According to r2SCAN, an O atom (bonded to 1 In, 1 Ga and 2 Zn; 2.93 Å from the defect) at an O vacancy (charge 0; the missing O was bonded to 1 In, 1 Ga and 2 Zn; nearest metals Zn at 1.8 Å, Ga at 2.1 Å, In at 2.5 Å, Zn at 2.6 Å and Zn at 2.9 Å) in amorphous phase of In-Ga-Zn-O with 1:1:2 cation stoichiometry (remark: such values missed their lab check; a learned potential made the glass) has a C_Q (e²qQ/h) of ¹⁷O of -3.37 MHz and an electric-field-gradient (EFG) asymmetry η of 0.84.

At the r2SCAN level, an O atom (bonded to 2 In and 1 Ga; 3.56 Å from the defect) at interstitial H (charge +1; as a hydroxyl; nearest metals Ga at 2.5 Å, Ga at 2.7 Å, In at 2.8 Å, Ga at 3.3 Å and Ga at 3.9 Å) in InGaZnO4 (amorphous, low density, 4.75 g/cm³) (remark: such values missed their lab check; a learned potential made the glass; includes a lasting rearrangement of the glass) shows a C_Q (e²qQ/h) of ¹⁷O of 6.03 MHz and an electric-field-gradient (EFG) asymmetry η of 0.38.

According to LAK on r2SCAN geometries, an O atom (bonded to 1 Ga and 2 Zn; to 1 In, 1 Ga and 2 Zn without the defect; 2.65 Å from the defect) at interstitial H (charge -1; as a hydroxyl; nearest metals Zn at 2.4 Å, Zn at 2.4 Å, Zn at 2.6 Å, Zn at 2.7 Å and In at 2.7 Å) in amorphous In-Ga-Zn oxide (In:Ga:Zn = 1:3:6) (remark: such values missed their lab check; a learned potential made the glass; it may ionize in a larger cell; metals trap two of the electrons, and in HSE06 such forms are almost never as stable as charge +1) has a C_Q (e²qQ/h) of ¹⁷O of 2.88 MHz.

According to r2SCAN, an O atom (bonded to 4 Zn at 1.95 to 2.11 Å) in amorphous indium zinc oxide with an atomic In:Zn ratio of 1:2 (non-defective cell, melt-quench realization 1) (remark: such values missed their lab check; a learned potential made the glass) has a C_Q (e²qQ/h) of ¹⁷O of 3.11 MHz and an electric-field-gradient (EFG) asymmetry η of 0.43.

According to LAK on r2SCAN geometries, an O atom (bonded to 4 Ga; 3.18 Å from the defect) at an O vacancy holding one H (charge +1; as H on metal; the missing O was bonded to 3 Ga; nearest metals Ga at 1.8 Å, Ga at 2.0 Å, Ga at 2.2 Å, Ga at 3.1 Å and Zn at 3.1 Å) in amorphous phase of In-Ga-Zn-O with 1:4:1 cation stoichiometry (remark: such values missed their lab check; a learned potential made the glass) has a C_Q (e²qQ/h) of ¹⁷O of -2.97 MHz.

According to HSE06 on r2SCAN geometries, an O atom (bonded to 1 Ga and 3 Zn; 2.79 Å from the defect) at interstitial H (charge -1; as H on metal; nearest metals Ga at 1.6 Å, Ga at 2.4 Å, Zn at 2.4 Å, Ga at 2.8 Å and Zn at 2.9 Å) in amorphous phase of In-Ga-Zn-O with 1:3:2 cation stoichiometry (remark: such values missed their lab check; a learned potential made the glass; usually not the lowest form at this charge; includes a lasting rearrangement of the glass) has a C_Q (e²qQ/h) of ¹⁷O of -3.33 MHz.

According to r2SCAN, an O atom (bonded to 3 In and 1 Zn; 3.86 Å from the defect) at an O vacancy holding one H (charge +1; as H on metal; the missing O was bonded to 4 In and 1 Zn; nearest metals Zn at 1.9 Å, In at 2.4 Å, In at 2.6 Å, In at 2.8 Å and In at 2.8 Å) in amorphous indium zinc oxide with an atomic In:Zn ratio of 5:1 (remark: such values missed their lab check; a learned potential made the glass) has a C_Q (e²qQ/h) of ¹⁷O of -1.78 MHz and an electric-field-gradient (EFG) asymmetry η of 0.64.

At the HSE06 on r2SCAN geometries level, an O atom (bonded to 1 In and 3 Zn; 3.50 Å from the defect) at an O vacancy holding two H (charge 0; as two H on metals; the missing O was bonded to 2 In and 2 Zn; nearest metals In at 2.2 Å, In at 2.2 Å, Zn at 2.6 Å, Zn at 3.1 Å and In at 3.7 Å) in amorphous phase of In-Ga-Zn-O with 2:1:2 cation stoichiometry (remark: such values missed their lab check; a learned potential made the glass) shows a C_Q (e²qQ/h) of ¹⁷O of 2.42 MHz.

At the r2SCAN level, an O atom (bonded to 4 In and 1 Zn; to 3 In and 1 Zn without the defect; 2.90 Å from the defect) at an O vacancy holding one H (charge -1; as H on metal; the missing O was bonded to 3 In and 1 Zn; nearest metals Zn at 1.8 Å, In at 1.8 Å, In at 2.2 Å, Zn at 2.9 Å and In at 3.2 Å) in amorphous In-Zn oxide (In:Zn = 2:1) (remark: such values missed their lab check; a learned potential made the glass; it may ionize in a larger cell; metals trap two of the electrons, and in HSE06 such forms are almost never as stable as charge +1) shows a C_Q (e²qQ/h) of ¹⁷O of -1.93 MHz and an electric-field-gradient (EFG) asymmetry η of 0.64.

According to HSE06 on r2SCAN geometries, an O atom (bonded to 1 In and 2 Ga at 1.84 to 2.34 Å) in amorphous In-Ga-Zn oxide (In:Ga:Zn = 2:2:1) (defect-free, quenched sample 1) (remark: such values missed their lab check; a learned potential made the glass) has a C_Q (e²qQ/h) of ¹⁷O of 4.68 MHz.

According to r2SCAN, an O atom (bonded to 2 Ga and 2 Zn; 3.51 Å from the defect) at an O vacancy (charge +2; the missing O was bonded to 3 Ga; nearest metals Ga at 2.3 Å, Ga at 2.3 Å, Ga at 2.6 Å, Ga at 2.8 Å and Ga at 3.5 Å) in amorphous gallium zinc oxide with an atomic Ga:Zn ratio of 5:1 (remark: such values missed their lab check; a learned potential made the glass) has a C_Q (e²qQ/h) of ¹⁷O of 3.70 MHz and an electric-field-gradient (EFG) asymmetry η of 0.40.

According to r2SCAN with semicore states, an O atom (bonded to 3 In at 2.02 to 2.05 Å) in amorphous In2O3 (non-defective cell, melt-quench realization 2) (remark: such values missed their lab check; a learned potential made the glass) has a C_Q (e²qQ/h) of ¹⁷O of 5.49 MHz.

At the r2SCAN level, an O atom (neighbours Ga at 1.81 Å (which has 4 O), Ga at 1.87 Å (3 O), In at 2.24 Å (5 O); 2.45 Å from the defect) at an O vacancy holding one H (charge +1; as H on metal; the missing O was bonded to 2 In and 1 Ga; nearest metals Ga at 1.7 Å, In at 2.1 Å, In at 3.3 Å, In at 3.5 Å and Ga at 3.6 Å) in amorphous In-Ga-Zn oxide (In:Ga:Zn = 2:3:1) (remark: such values missed their lab check; a learned potential made the glass) shows a C_Q (e²qQ/h) of ¹⁷O of 5.59 MHz and an electric-field-gradient (EFG) asymmetry η of 0.36.

At the HSE06 on r2SCAN geometries level, an O atom (bonded to 3 In and 1 Ga; 2.63 Å from the defect) at interstitial H (charge +1; as a hydroxyl; nearest metals Ga at 2.5 Å, Ga at 2.6 Å, Ga at 2.6 Å, In at 2.8 Å and In at 2.9 Å) in amorphous indium gallium oxide with an atomic In:Ga ratio of 2:1 (remark: such values missed their lab check; a learned potential made the glass) shows a C_Q (e²qQ/h) of ¹⁷O of -1.75 MHz.

At the HSE06 on r2SCAN geometries level, an O atom (bonded to 1 In, 1 Ga and 1 Zn at 1.83 to 2.18 Å) in amorphous phase of In-Ga-Zn-O with 4:2:3 cation stoichiometry (non-defective cell, melt-quench realization 6) (remark: such values missed their lab check; a learned potential made the glass) shows a C_Q (e²qQ/h) of ¹⁷O of 5.67 MHz.

According to HSE06 on r2SCAN geometries, an O atom (bonded to 3 Zn at 1.86 to 1.95 Å) in amorphous indium zinc oxide with an atomic In:Zn ratio of 1:3 (non-defective cell, melt-quench realization 1) (remark: such values missed their lab check; a learned potential made the glass) has a C_Q (e²qQ/h) of ¹⁷O of 3.00 MHz.